First-principles data

- MgLaGa (P31m): PBEsol electronic density of states near the Fermi level (within about 0.4 eV) 0.534 states/eV per atom
- Fe₆PtPd intermetallic (P4/mmm, tetragonal): PBEsol electronic density of states near the Fermi level (within about 0.4 eV) 1.142 states/eV per atom, degree of spin polarisation around EF -39.71 %, largest local spin magnetic moment μ_spin 2.657 Bohr magnetons
- LuZrPt4 (C2/m): PBEsol electronic density of states near the Fermi level (within about 0.4 eV) 0.695 states/eV per atom
- platinum palladium germanide (PtPdGe₂) (Pmn2₁, orthorhombic), neutral palladium vacancy, 32-site supercell: r2SCAN electronic density of states near the Fermi level (within about 0.4 eV) 0.294 states/eV per atom
- nickel thallium sulfide (Ni₂TlS₂) (I4/mmm, tetragonal), neutral thallium on the nickel site, 25-site supercell: LDA electronic density of states near the Fermi level (within about 0.4 eV) 0.802 states/eV per atom
- tungsten molybdenum chromium nitride (W₂MoCrN₄) (Cm, monoclinic), carbon substitutional on nitrogen (next to 3 Cr and 3 W), 1/12 substitution: r2SCAN electronic density of states near the Fermi level (within about 0.4 eV) 0.451 states/eV per atom, degree of spin polarisation around EF 24.24 %, largest local spin magnetic moment μ_spin 1.967 Bohr magnetons
- niobium carbide (Nb₄C₅) (I4/m, tetragonal): LDA electronic density of states near the Fermi level (within about 0.4 eV) 0.408 states/eV per atom
- hafnium zirconium titanium nitride (HfZrTiN₃) (Imm2, orthorhombic), neutral hafnium vacancy, 30-site supercell: PBEsol electronic density of states near the Fermi level (within about 0.4 eV) 0.291 states/eV per atom
- hP12-WB₂ (P6₃/mmc, hexagonal), chlorine substitutional on boron (site 3 of 3), 4.17% Cl substitution: PBE electronic density of states near the Fermi level (within about 0.4 eV) 0.319 states/eV per atom
- molybdenum nitride (MoN) (P6₃/mmc, hexagonal), manganese substitutional on molybdenum (site 1 of 2), 25% Mn substitution: r2SCAN electronic density of states near the Fermi level (within about 0.4 eV) 0.435 states/eV per atom, degree of spin polarisation around EF 13.61 %, total spin moment ms of the cell 2.575 Bohr magnetons, largest local spin magnetic moment μ_spin 2.834 Bohr magnetons
- In₂AsSb (P4mm, tetragonal), germanium substitutional on arsenic (site 1 of 4), 1/8 substitution: PBE electronic density of states near the Fermi level (within about 0.4 eV) 0.408 states/eV per atom
- tungsten molybdenum silicide (W₂MoSi₆) (C2/m, monoclinic), neutral tungsten vacancy, 27-site supercell: PBE electronic density of states near the Fermi level (within about 0.4 eV) 0.153 states/eV per atom
- ZrV₂ intermetallic (I4₁/amd, tetragonal), at a (001) biaxial strain of -1.2%: PBEsol electronic density of states near the Fermi level (within about 0.4 eV) 1.780 states/eV per atom
- Ti₂NO (R3̄m, rhombohedral), neutral nitrogen self-interstitial, 28-site supercell: PBEsol electronic density of states near the Fermi level (within about 0.4 eV) 0.405 states/eV per atom
- Sn₂Fe₆GeSi₃ (P6̄m2, hexagonal): WC electronic density of states near the Fermi level (within about 0.4 eV) 0.898 states/eV per atom, degree of spin polarisation around EF -62.08 %, largest local spin magnetic moment μ_spin 1.056 Bohr magnetons
- MgPb₂ intermetallic (P6̄m2, hexagonal): PBE electronic density of states near the Fermi level (within about 0.4 eV) 0.496 states/eV per atom
- NiCuAl intermetallic (P3m1, trigonal): r2SCAN electronic density of states near the Fermi level (within about 0.4 eV) 0.569 states/eV per atom
- cobalt copper silicide (Co₄Cu₅Si₃) (P4̄3m, cubic): PBE electronic density of states near the Fermi level (within about 0.4 eV) 0.796 states/eV per atom, energy of mixing ΔE_mix (reference states: CoSi₂ and CoCu₂, both in space group Fm3̄m) -73.45 meV per atom
- HfTiN2 (P4/mmm), neutral Hf-on-Ti antisite, under +2% of biaxial strain in the (001) plane, 32-atom cell: PBEsol electronic density of states near the Fermi level (within about 0.4 eV) 0.380 states/eV per atom
- TiMoAl10 (R-3), Ge substituting for Al (next to 9 Al and 3 Ti), 1 in 40: r2SCAN electronic density of states near the Fermi level (within about 0.4 eV) 0.354 states/eV per atom
- C15 ScAl2 (Fd-3m), neutral Al vacancy, 24-atom cell: revTPSS (remark: doubtful) electronic density of states near the Fermi level (within about 0.4 eV) 0.692 states/eV per atom
- titanium silicide (TiSi) (Cmmm, orthorhombic), tungsten substitutional on titanium, 1/16 substitution: PBEsol electronic density of states near the Fermi level (within about 0.4 eV) 0.601 states/eV per atom
- ZrAl₃ intermetallic (C2/m, monoclinic), hafnium substitutional on zirconium, 1/8 substitution: PBE electronic density of states near the Fermi level (within about 0.4 eV) 0.264 states/eV per atom
- NbTi3C4 (Pmmm), B substituting for C (site 2 of 3), 6.25% B: PBE electronic density of states near the Fermi level (within about 0.4 eV) 0.241 states/eV per atom